{"compound": "hexagonal PdNiGe", "space_group": "P63/mmc, #194", "method": "PBEsol", "density [g/cm³]": 10.12, "mean distance to the nearest neighbour [Å]": 2.469, "lattice constant a [Å]": 4.063, "lattice constant c [Å]": 5.456, "mean distance from the Pd site to its 14 nearest neighbours [Å]": 2.716, "lab value": "PdNiGe (PbFCl type, P4/nmm): density 9.74 g/cm³ (X-ray density, X-ray diffraction)"}
{"compound": "orthorhombic HfNbO4", "space_group": "Pmn21, #31", "method": "PBE", "density [g/cm³]": 7.438, "mean distance to the nearest neighbour [Å]": 2.053, "lattice constant a [Å]": 3.121, "lattice constant b [Å]": 9.777, "lattice constant c [Å]": 4.908, "mean distance from the Nb site to its 6 nearest neighbours [Å]": 2.076}
{"compound": "tetragonal TlAlCl4", "space_group": "I4/mcm, #140", "method": "PBE", "density [g/cm³]": 3.829, "mean distance to the nearest neighbour [Å]": 2.537, "lattice constant a [Å]": 6.455, "lattice constant c [Å]": 15.53, "mean distance from the Cl site to its first shell of neighbours [Å]": 2.348}
{"compound": "HfSi4C5", "space_group": "P3m1", "method": "PBEsol", "density [g/cm³]": 5.134, "mean distance to the nearest neighbour [Å]": 1.916, "lattice constant a [Å]": 3.152, "lattice constant c [Å]": 13.19, "mean distance from the Hf site to its 4 nearest neighbours [Å]": 2.102}
{"compound": "orthorhombic WAl2", "space_group": "Cmmm, #65", "method": "PBEsol", "density [g/cm³]": 8.792, "mean distance to the nearest neighbour [Å]": 2.677, "lattice constant a [Å]": 3.646, "lattice constant b [Å]": 11.90, "lattice constant c [Å]": 4.139, "mean distance from the W site to its 12 nearest neighbours [Å]": 2.773}
{"compound": "orthorhombic Pb2TiHfO6", "space_group": "Amm2, #38", "method": "PBEsol", "remark": "doubtful", "density [g/cm³]": 9.169, "lattice constant c [Å]": 8.276, "mean distance from the Hf site to its 6 nearest neighbours [Å]": 2.079}
{"compound": "cubic Sr2TiMnS6", "space_group": "Fm-3m, #225", "method": "LDA", "density [g/cm³]": 4.040, "mean distance to the nearest neighbour [Å]": 2.455, "lattice constant a [Å]": 9.179, "mean distance from the S site to its 2 nearest neighbours [Å]": 2.295}
{"compound": "cubic PbHfO3", "system": "optimization started from an orthorhombic Pmmm cell", "method": "PBEsol", "density [g/cm³]": 10.39, "mean distance to the nearest neighbour [Å]": 2.224, "lattice constant a [Å]": 4.107, "shortest distance from Pb to another atom [Å]": 2.904}
{"compound": "hexagonal HfZrN2", "space_group": "P-6m2, #187", "method": "PBE", "density [g/cm³]": 10.38, "mean distance to the nearest neighbour [Å]": 2.279, "lattice constant a [Å]": 3.171, "lattice constant c [Å]": 5.472, "mean distance from the Zr site to its 6 nearest neighbours [Å]": 2.299}
{"compound": "orthorhombic YIn3N4", "space_group": "Cmmm, #65", "method": "PBE", "density [g/cm³]": 7.537, "mean distance to the nearest neighbour [Å]": 2.351, "lattice constant a [Å]": 6.704, "lattice constant b [Å]": 9.460, "lattice constant c [Å]": 3.400, "mean distance from the In site to its 6 nearest neighbours [Å]": 2.374}
{"compound": "tetragonal PbZnGeSe4", "space_group": "I-4, #82", "method": "r2SCAN", "density [g/cm³]": 5.264, "mean distance to the nearest neighbour [Å]": 2.477, "lattice constant a [Å]": 5.540, "lattice constant c [Å]": 13.59, "mean distance from the Ge site to its 4 nearest neighbours [Å]": 2.378}
{"compound": "trigonal MoWSSe3", "space_group": "P3m1, #156", "method": "PBE+D3(BJ)", "density [g/cm³]": 7.924, "mean distance to the nearest neighbour [Å]": 2.490, "lattice constant a [Å]": 3.246, "lattice constant c [Å]": 12.61, "mean distance from the Mo site to its 6 nearest neighbours [Å]": 2.521}